Simulation summary

Compound & Symmetry & Functional & Im ε$_{inter}$ at ħω = 0.5 eV & Im ε$_{inter}$ at ħω = 0.75 eV & Im ε$_{inter}$ at ħω = 1 eV & Im ε$_{inter}$ at ħω = 1.25 eV & Im ε$_{inter}$ at ħω = 1.5 eV & Im ε$_{inter}$ at ħω = 2 eV \\
\hline
intermetallic YbMgCd$_{2}$ & Fm-3m, No. 225 & r²SCAN & 152 & 63 & 41 & 26 & 16 & 16 \\